According to PBEsol, a neutral As-on-Al antisite (site 2 of 4) in In2Al2AsSb3 (Cm) (48-atom cell) (remark: doubtful: it relaxed to a cell whose proportions differ from the given one's by over 8%) has a calculated gap between the highest occupied and lowest unoccupied levels of 0.000 eV.
According to HSE06, Sn substituting for In in Gd3InO6 (Cmc21) (1 in 4) (remark: doubtful: the cell isn't fully relaxed) has a calculated maximum bandgap in the neighbourhood of the Fermi energy of 2.349 eV, a calculated gap between the highest occupied and lowest unoccupied levels of 0.893 eV, a total spin moment m_s of the cell of 85 μ_B and a maximum site-projected spin moment of 6.948 μ_B.
At the r2SCAN level, the (100) surface of Fe2PdAl2B2 (Cmmm) (7.2 Å film) shows a near-Fermi-level density of states (DOS, window half-width ≈ 0.2 eV) of 0.406 states/eV per atom, a DOS spin polarization near E_F of -31.83 % and a maximum site-projected spin moment of 2.153 μ_B.
At the HSE06 level, an arsenic-for-silicon substitution (As(Si)) in β-NaFeO2-type magnesium silicon nitride (substituted fraction x = 1/8) shows a lattice parameter along the a axis of 5.395 Å, a b-axis length of 6.431 Å, a cell parameter along the c axis of 4.986 Å, a mean distance between the dopant and its 4 nearest neighbours of 1.928 Å and a relative change in volume per atom of 2.288 %.
According to AM05, a neutral nitrogen vacancy defect (Vac(N)) in Ba₂AuN₂ (P1̄, #2) (30-site supercell, all Δμ = 0 relative to the elemental phases) (remark: doubtful: it includes the strain energy of another functional's geometry) has a ΔE_f of 1.06 eV.
At the PBEsol level, Cd substituting for Al (12-fold site) in Co5Al6 (C2/m) (1 in 18) shows a substitution energy of 1.90 eV.
According to PBEsol, neutral carbon at an interstitial site (Cᵢ) in W₂Si (I4/mcm, #140) (supercell size: 24 atoms, chemical potential limit: Si-rich) has a ΔE_f of 2.64 eV.
At the HSE06 level, the (010) surface of Cd3HgS3Se (Cm) (4.2 Å film) shows a calculated bandgap energy of 2.96 eV.
At the HSE06 level, CdIn₄As₄Se (R3m, #160) shows a calculated lowest direct band-gap energy E_dir of 0.365 eV.
At the mBEEF level, a (001) slab of InGa₂AlSe₆ (C2/c, #15) (13.0 Å slab) (remark: doubtful: it includes the strain energy of another functional's geometry) shows a surface energy per unit area of 0.19 J/m².
According to HISS, Sr2NiPt5Ga8 (Imma) (far pair) has a near-Fermi-level density of states (DOS, window half-width ≈ 0.4 eV) of 0.303 states/eV per atom.
According to PBEsol, a neutral silver vacancy defect (Vac(Ag)) (site 6 of 7) in Pt₅Ag₇ (Pm, #6) (supercell size: 36 atoms, chemical potential limit: Ag-rich) has a ΔE_f of 1.33 eV.